According to LDA, a neutral Pd-on-Ir antisite (PdIr) in Y$_{3}$Ir$_{2}$Pd intermetallic (space group Cmmm) (24-atom simulation cell) has a density of states within about 0.4 eV of the Fermi energy of 0.483 states/eV per atom.

At the HSE06 level, the (11-20) surface of MgPb3S4 (space group R-3m) (8.1 Å film) shows a surface energy σ of 0.2 J m⁻².

According to r2SCAN, a La substitutional on Sr (LaSr) in SrMg$_{11}$Pt intermetallic (space group C2/m) (sublattice concentration 1/4) has a density of states within about 0.4 eV of the Fermi energy of 0.467 states/eV per atom.

At the LDA level, KAg$_{2}$VO$_{4}$ (potassium silver vanadium oxide) (space group I$\bar{4}$2m) shows an average electron effective mass of 1.00 m₀.

At the PBEsol level, the (11$\bar{2}$0) surface plane of Cs$_{2}$NaMnH$_{6}$ (cesium sodium manganese hydride) (space group P$\bar{3}$m1) (d$_{slab}$ = 9.3 Å) shows a surface energy σ of 0.2 J m⁻².

According to HSE06, a Ge substitutional on As (GeAs) in a sheet of As1 P1 (dopant: Ge, 25%) (remark: doubtful) has an electron work function of 5.3 eV.

According to HISS, NpSi$_{3}$ (neptunium silicide) (space group P4/mmm) has a density of states within about 0.4 eV of the Fermi energy of 0.362 states/eV per atom and a maximum atom-resolved spin moment of 3.234 Bohr magnetons.

According to LDA, an O substitutional on N (ON) (next to 6 Hf) in Hf$_{2}$ZrTiN$_{4}$ (hafnium zirconium titanium nitride) (space group P3m1) (sublattice concentration 1/16) has a density of states within about 0.4 eV of the Fermi energy of 0.307 states/eV per atom.

At the EAM (force field) level, the (0 0 1) surface plane of MgZrCo intermetallic (space group Cmcm) (d$_{slab}$ = 11.9 Å) shows a surface energy σ of 1.5 J m⁻².

According to PBEsol, the (0 0 1) surface plane of Ti$_{8}$Zn intermetallic (space group I4/mmm) (d$_{slab}$ = 3.9 Å) has a surface energy σ of 1.7 J m⁻².

According to LDA (VWN), Br2 Se1 Sr2 (space group R$\bar{3}$m) has an average electron effective mass of 0.70 m₀.

According to PBEsol, the (0 1 0) surface plane of güggenite (MgCu$_{2}$O$_{3}$) (d$_{slab}$ = 9.3 Å) has a mean nearest-neighbour (NN) spacing of 1.966 angstrom, a z$_{max}$ − z$_{min}$ of the slab's atomic positions of 7.463 angstrom and a shortest interatomic distance of 1.923 angstrom.